{"formula": "AlN(0001) with 0.75 F per top-layer Al atom", "case": "surface Al atom (bonded to 3 N, and to C of the adsorbate; 1.8 Å below the adsorbate-free surface's top heavy atom; one of 2 alike) beside intact adsorbed SiMe3Cl, surface coverage 1.00 nm⁻²", "xc": "r2SCAN on r2SCAN+rVV10 geometries", "remark": "the slab has an unscreened polarization field; at best metastable, as a reacted form is lower; a bond of the surface opens", "ground-state QTAIM charge of Al [e]": 2.40, "Bader atomic charge q(Al) in the core-hole final state, hole charge counted [e]": 2.60}
{"formula": "Ta4N3", "sg": "I4/mmm", "case": "interstitial Al, vacancy-ordered rock-salt structure", "xc": "r2SCAN", "Bader charge on Al [e]": 0.86, "local magnetic moment on Al [μB]": 0, "relaxation volume [Å³]": 14.3, "nearest Al–Ta separation [Å]": 2.35}
{"formula": "Ti3AlC(001)/a-HfO2/Ti3AlC(001) stack", "case": "Al atom (bonded to 1 O at 1.93 Å and 7 Ti at 2.74 to 3.10 Å; 3.1 Å from the defect's centre; in the electrode's outer plane) at a Ti vacancy (in the electrode's outer plane) in a stack", "xc": "r2SCAN", "remark": "one small model of the interface; the stack's own moments are left out", "ground-state QTAIM charge of Al [e]": -0.29}
{"formula": "zirconium disilicide", "sg": "Cmcm, No. 63", "case": "aluminum dopant on a silicon site, energetically preferred site among the inequivalent ones", "xc": "r2SCAN", "Bader charge on Al [e]": 0.90, "local magnetic moment on Al [μB]": 0, "relaxation volume [Å³]": 2.1, "nearest Al–Si separation [Å]": 2.62, "nearest Al–Zr separation [Å]": 2.87}